Compound; Space group; Case; Method; min. In-P distance at max. stress (neighbors defined at zero strain) [angstrom]; Maximum In–P bond length at peak stress (bonds as defined in the unstrained crystal) [angstrom]
InP; F4̄3m, #216; [112̄] shear on (111) at fixed hydrostatic p = 8 GPa, other σ_ij relaxed, σ and ε taken with respect to the unsheared state at p; r²SCAN; 2.48; 2.51